Simulation summary

Calculations on a freestanding [10-10]-oriented nanowire, 0.97 nm in diameter, of tantalum disilicide in P6_222 (periodic Ta14Si28 cell of 42 atoms, current parallel to the wire at 300 K, weighted by atomic-sphere projections) with r2SCAN (remark: partly reconstructed from the ideal cut) yield a share of the ballistic conductance (on the undercoordinated atoms) of 85.0 %.

With r2SCAN, we obtain for a freestanding [0001]-oriented nanowire, 0.61 nm in diameter, of vanadium disilicide in P6_222 (periodic V5Si10 cell of 15 atoms, current parallel to the wire at 300 K, weighted by atomic-sphere projections) (remark: partly reconstructed from the ideal cut; magnetic here, unlike the bulk, perhaps spuriously; functionals differ widely on its moments; its moments gain little, and may vanish with more k-points) a share of the ballistic conductance (on the undercoordinated atoms) of 89.0 %.

With PBEsol, we obtain for a free-standing 1.84 nm thick (11-20) film of Co in P63/mmc (15 atomic layers, 300 K, current along [0001], by projection on atomic spheres) (remark: a lower magnetic state may have been missed) a share of the ballistic conductance (layer 13 from the top) of 6.8 %, a share of the ballistic conductance (layer 14 from the top) of 5.9 % and a share of the ballistic conductance (layer 15 from the top) of 5.8 %.

Calculations on a free-standing 3.11 nm thick (111) film of Ir in Fm-3m (14 atomic layers, with 7.8 F atoms/nm² adsorbed in an ordered layer on the top face, 300 K, current along [10-1], by projection on atomic spheres) with r2SCAN yield a share of the ballistic conductance (layer 6 from the top) of 7.1 %, a share of the ballistic conductance (layer 7 from the top) of 6.8 %, a share of the ballistic conductance (layer 8 from the top) of 6.9 %, a share of the ballistic conductance (layer 9 from the top) of 7.1 %, a share of the ballistic conductance (layer 10 from the top) of 6.9 % and a share of the ballistic conductance (layer 11 from the top) of 6.7 %.